DFT results

Within HSE06-D3(BJ)//r2SCAN+rVV10, the reaction O-SnI3* + H2O → O-SnI2(OH)* + HI (co-reactant's ligand exchange; following O-H* + SnI4 → O-SnI3* + HI; the grafted Sn is bonded to one O of the surface) on α-cristobalite SiO2(101) surface with 4.9 single silanol groups/nm² (1.63 nm² cell) (remark: not checked against measurements) is found to have a reactant Ead (negative for exothermic adsorption) of -0.75 eV, a reaction energy after byproduct desorption, relative to the separated reactants of 0.83 eV, an energy of the adsorbed products relative to the separated reactants, prior to desorption of 0.30 eV and a desorption energy of the gaseous byproduct of 0.54 eV.

Within r2SCAN on r2SCAN+rVV10 geometries, a surface Hf atom (bonded to 5 O, and to S of the adsorbate; 1.7 Å below the adsorbate-free surface's top heavy atom) beside reacted EtSH (split into C2H5S (on Hf) and H (on O)) on bare amorphous HfO2 (coverage 0.84 per nm²) (remark: one small patch, and a learned potential made the glass; other products may be lower) is found to have a Q_Bader of Hf (ground state) of 2.53 e and a net Bader charge of the core-ionized hafnium atom, core-hole charge included of 2.58 e.